Simulation summary

[PET-OMat-S (machine-learned potential)] ZrMn4Al8 (I4/mmm): cell volume per atom = 14.2 Å³/atom
[DFT (PBE)] BiAgO2 (R-3m) (remark: doubtful: it includes the strain energy of another functional's geometry): total energy with respect to the P4mm structure = -192.9 meV per atom
[DFT (PBE)] AlIn3Sc2N6 (Cm): effective mass of electrons = 0.16 m0
[GFN1-xTB (tight binding)] MoTiS4 (P-6m2) (remark: doubtful: it relaxed to a cell whose proportions differ from the given one's by over 8%): cell volume per atom = 17.6 Å³/atom
[PET-OMat-S (machine-learned potential)] TaZr (P4/mmm): E_form = 0.21 eV/atom
[DFT (PBEsol)] AlGaN2 (P3m1), -1.5% axial strain in the [1-100] direction: strain energy per atom = 2.384 meV per atom, σ_uniaxial (tensile > 0) = -4.539 GPa
[DFT (PBEsol)] Cd2Zr (I4/mmm), (001)-plane biaxial strain: +3%: electronic density of states near the Fermi level (within about 0.2 eV) = 0.701 states/eV per atom, mean Fermi velocity ⟨vF⟩ = 4.887 10⁵ m/s, strain energy per atom = 10.74 meV per atom, average in-plane stress (tensile positive) = 2.908 GPa
[LDA (VWN)] Nb3WS8 (P-6m2), (0001)-plane biaxial strain: +2% (remark: doubtful): electronic density of states near the Fermi level (within about 0.4 eV) = 0.529 states/eV per atom